First-principles data

| compound | method | remark | result |
|---|---|---|---|
| amorphous Ta0.8P0.2 | r2SCAN | a learned potential made the glass | harmonic specific heat at 500 K 0.161 J g⁻¹ K⁻¹; harmonic specific heat at 600 K 0.162 J g⁻¹ K⁻¹ |
| amorphous La2O3-Ta2O5-Al2O3-HfO2 (25.7 mol% Ta2O5, 14.3 mol% Al2O3 and 9.5 mol% HfO2, balance La2O3) | r2SCAN+rVV10 | a learned potential made the glass | harmonic specific heat at 100 K 0.155 J g⁻¹ K⁻¹; harmonic specific heat at 150 K 0.220 J g⁻¹ K⁻¹; harmonic specific heat at 200 K 0.269 J g⁻¹ K⁻¹; harmonic specific heat at 250 K 0.305 J g⁻¹ K⁻¹; harmonic specific heat at 300 K 0.330 J g⁻¹ K⁻¹; harmonic specific heat at 400 K 0.364 J g⁻¹ K⁻¹ |